{"compound": "monoclinic HfO2", "system": "defect pair of C substituting for O and W substituting for Hf, charge +1, spin 1/2, on the O site with 4 Hf at a mean 2.20 Å, about C1 symmetry, nucleus: Hf with 6 O at 2.02 to 2.29 Å and 1 C at 2.33 Å, 2.33 Å from the atom with the most spin", "method": "HSE06 hybrid DFT", "remark": "hardly checked against measurements for such a metal; this charge is never the stable one; the isotropic part lacks core polarization", "isotropic ¹⁷⁷Hf hyperfine coupling a [MHz]": 21.1, "axial ¹⁷⁷Hf hyperfine coupling b (A∥ = a + 2b) [MHz]": 3.47}